According to r2SCAN, the (211) surface of Ta in Im-3m (remark: on (211)) has a barrier to splitting adsorbed H2O in r2SCAN of 0.19 eV, a transition-state energy for splitting H2O in r2SCAN of -0.745 eV and an energy of H2O's fragments side by side in r2SCAN of -3.17 eV.

At the r2SCAN level, orthorhombic WRuP in No. 62 shows a net magnetic moment of 0.00 μB per atom.

According to r2SCAN, tetragonal BaMg8Zn4 in No. 139 has a volume of 21.3 Å³ per atom.

According to r2SCAN, B at an interstitial site (B(i)) in monoclinic TaMoC in No. 12 has a binding energy of one added B atom of -0.47 eV, a volume that one added B atom takes up of 5.5 Å³ and a change of the cell's net moment with one B atom added of 0.00 μB.

At the Boltzmann equation in r²SCAN level, pyrochlore Y2Ti2O7 (temperature: 300) shows a mean width of the phonons, as a share of their frequency, at 300 K by the Boltzmann equation in r2SCAN of 17.37 %.

At the r2SCAN level, Ra2Sc2O5 in Pbam shows a bulk modulus of 105 GPa.

At the r2SCAN level, Ag2AuBr6 in P-1 shows a volume of 31.8 Å³ per atom.

At the r²SCAN+rVV10 level, orthorhombic Pd2Te in No. 62 shows a net magnetic moment of 0.00 μB per atom.

According to HSE06, monoclinic AsS2 in No. 5 has a calculated band gap of 2.23 eV.

At the r2SCAN level, orthorhombic CdZn2S3 (010) in No. 36 shows a surface energy of 0.47 J/m².

According to r2SCAN, interstitial Cl in SrPr4Sn15 in P4/mmm (remark: with one Sn atom pushed out of its site, with the framework broken) has a binding energy of one added Cl atom of 1.44 eV.

At the r2SCAN level, tetragonal K3Mg2F7 (001) in No. 139 shows a surface energy of 0.23 J/m².